Simulation summary

crystal  space group  case  method  remark  result  observed
InGa3P3Sb  R3m  +0.5% biaxial strain in the (0001) plane  DFT-LDA  -  energy relative to the unstrained cell 0.568 meV/atom; mean in-plane stress, positive in tension 0.778 GPa  -
2H-CuAlO2  P63/mmc  -  r2SCAN meta-GGA  -  calculated smallest direct gap 2.866 eV  -
TiMg  P4/nmm  -  r2SCAN meta-GGA  -  density of states within about 0.2 eV of the Fermi level 0.519 states/eV per atom; Drude plasma energy (mean over directions) 3.561 eV; Drude plasma energy (in the basal plane) 3.968 eV; Drude plasma energy (along c) 2.563 eV; resistivity times mean free path, ρλ (mean over directions) 21.12 10⁻¹⁶ Ω m²; resistivity times mean free path, ρλ (in the basal plane) 16.49 10⁻¹⁶ Ω m²  -
MoZrN2  P-6  -  DFT (PBEsol)  doubtful  resistivity from phonons at 300 K (in the basal plane) 34.16 μΩ cm; resistivity from phonons at 300 K (along c) 62.57 μΩ cm; electron-phonon coupling constant λ 0.157; electrons' mean free path at 300 K 11.50 nm  -
InPd2Cu  Fm-3m  -  DFT (PBEsol)  -  lowest optical phonon at the zone centre (negative if imaginary) 132.2 cm⁻¹  -
NiYB2  Amm2  -  r2SCAN meta-GGA  -  lattice constant a 3.828 Å; lattice constant b 4.792 Å; lattice constant c 5.944 Å; density 5.154 g/cm³; mean distance to the nearest neighbour 1.967 Å; shortest distance from Y to its first shell of neighbours 2.722 Å  -
BAs  P63/mmc  -  HSE06 hybrid DFT  doubtful: it includes the strain energy of another functional's geometry  formation energy 1.1 eV/atom  -
ordered Mg0.4Cd0.2Zn0.4O  I-4m2  -  DFT (PBEsol)  -  elastic constant C13 114.1 GPa; elastic constant C33 145.2 GPa; elastic constant C44 53.74 GPa; Poisson's ratio (Hill average) 0.372; longitudinal speed of sound in a polycrystal 5.932 km/s; transverse speed of sound in a polycrystal 2.680 km/s  -
PbSr4O5  I4  -  DFT (PBEsol)  -  shear modulus (Hill average) 51.69 GPa; Young's modulus (Hill average) 130.1 GPa; elastic constant C11 170.0 GPa; elastic constant C12 56.14 GPa; elastic constant C13 50.32 GPa  -
SrCu3  R-3m  -  PET-OMat-S (machine-learned potential)  -  formation energy -0.1 eV/atom  -
In2AuAgZr8  C2/m  -  MACE-MPA-0 (machine-learned potential)  -  transverse speed of sound in a polycrystal 2.027 km/s; elastic Debye temperature 242.3 K  -
Ag  Fm-3m  +1% uniaxial strain along [110]  r2SCAN meta-GGA  -  density 10.33 g/cm³; mean distance to the nearest neighbour 2.899 Å; shortest distance from Ag to its first shell of neighbours 2.899 Å; longest distance from Ag to its first shell of neighbours 2.931 Å; mean transverse strain -0.359 %  unstrained Ag (Fm-3m): density 10.51 g/cm³ (99.9% Ag)
InLiMg2Se4  Cm  -  MACE-MPA-0 (machine-learned potential)  -  formation energy -1.1 eV/atom  -
ordered YSe0.5S0.5  R3m  -  DFT (PBEsol)  -  lattice constant a 3.852 Å; lattice constant c 20.41 Å; density 5.486 g/cm³; mean distance to the nearest neighbour 2.740 Å  -
hexagonal GaN  -  +3% biaxial strain in the (10-10) plane, other dimensions held  GAM  -  energy relative to the unstrained cell 22.91 meV/atom; mean in-plane stress, positive in tension 9.751 GPa  -
IrCaGe2  R-3m  -  OFR2  -  density of states within about 0.2 eV of the Fermi level 0.566 states/eV per atom; mean Fermi velocity 4.235 10⁵ m/s  -
Mg2CaH6  P4/mmm  +0.8% biaxial strain in the (110) plane  r2SCAN meta-GGA  -  lowest optical phonon at the zone centre (negative if imaginary) 142.7 cm⁻¹; mean electronic relative permittivity 3.524; long-wavelength refractive index (mean over directions) 1.877  -
beta-Al2TiO5  Cmcm  -0.75% biaxial strain in the (100) plane  rigid-ion Morse (force field)  doubtful: it relaxed to a cell whose proportions differ from the given one's by over 8%  energy relative to the unstrained cell 0.746 meV/atom; mean in-plane stress, positive in tension -1.616 GPa  -
ScYTa2O8  P2  -  N12  -  mean electronic relative permittivity 4.739; long-wavelength refractive index (mean over directions) 2.177  -
Zr2NbMo3  R-3m  -  HSE06 hybrid DFT  -  density of states within about 0.2 eV of the Fermi level 0.494 states/eV per atom  -
CdMg2O3  P-3m1  at 2 GPa  r2SCAN meta-GGA  doubtful  lattice thermal conductivity along the c axis at 300 K 9.468 W/(m K)  -
MnFe3Ta2  R-3m  -  DFT (PBEsol)  doubtful  volume 12 Å³/atom  -
Ru2Nb  Immm  -  DFT-LDA  -  density of states within about 0.2 eV of the Fermi level 1.328 states/eV per atom; mean Fermi velocity 3.508 10⁵ m/s  -
ordered Zn0.5Cd0.5S0.5Se0.5  Pmc21  -  r2SCAN+D3(BJ)+SOC  -  formation energy -0.9 eV/atom  -
AlRbC2O6  R-3  -  optB86b-vdW  -  volume 12 Å³/atom  -
NbCu3Se2Te2  Cmm2  -  r2SCAN meta-GGA  -  shear modulus (Hill average) 23.66 GPa; Young's modulus (Hill average) 58.46 GPa; Poisson's ratio (Hill average) 0.235; longitudinal speed of sound in a polycrystal 3.410 km/s; transverse speed of sound in a polycrystal 2.007 km/s  -
Ag2CuNbTe4  P-42m  -  DFT (PBEsol)  -  elastic constant C13 14.30 GPa; elastic constant C33 55.25 GPa; elastic constant C44 13.84 GPa; Poisson's ratio (Hill average) 0.267; longitudinal speed of sound in a polycrystal 2.715 km/s; transverse speed of sound in a polycrystal 1.532 km/s  -
Li2Mg2SbP  P4mm  -  r2SCAN meta-GGA  -  formation energy -0.7 eV/atom  -
SnO2  Pbca  +1.5% biaxial strain in the (001) plane, other dimensions held  CAM-B3LYP  -  energy relative to the unstrained cell 6.687 meV/atom; mean in-plane stress, positive in tension 6.250 GPa  -
Sr4Sb2O  I4mm  +2.4% biaxial strain in the (001) plane  DFT (PBEsol)  -  energy relative to the unstrained cell 9.045 meV/atom; mean in-plane stress, positive in tension 2.008 GPa  -
SrB2SiO6  R-3  on the lattice of CaB2SiO6  DFT (PBEsol)  -  calculated band gap 5.6 eV  -
MgO  P42/mnm  -0.5% uniaxial strain along [110]  HSE06 hybrid DFT  -  calculated band gap 5.0 eV  unstrained MgO (phase not stated): band gap 7.8 eV (bulk value, approximate)